Simulation summary

crystal; space group; system; theory; electron work function [eV]
W2CSi; P-6m2; (11-20) surface, 7.4 Å film; PBEsol; 4.51